Ac2AsTe [P6_3/mmc, hexagonal], wavelength: 633, thickness: 200 by PBEsol, from the optical spectrum → intraband plasma energy ħω_p 3.10 eV
Li4IrPdPt2 [P-6m2] by r2SCAN+rVV10 → ΔHf -0.43 eV atom⁻¹
ZnCN2 [C2/c, monoclinic] by r2SCAN+D4 → magnetic moment 0.00 μB per atom
Rb2K5CaH4 [P4/mmm] by DFT-r2SCAN → volume per atom 42.5 Å³/atom